Formula	Case	Method	Remark	Most stable defect charge state at the valence-band edge of 4H-SiC [e]	Thermodynamically stable charge state with the Fermi level at the 4H-SiC CBM [e]
C-site O near the boundary between SiO2 and polar-face 4H-SiC	4H-SiC(000-1) C face against SiO2, interface 2, 6.2 Å into the 4H-SiC, 4 Si nearest neighbours	HSE06 hybrid DFT	one site in one model; shallow levels aren't counted	2	0.00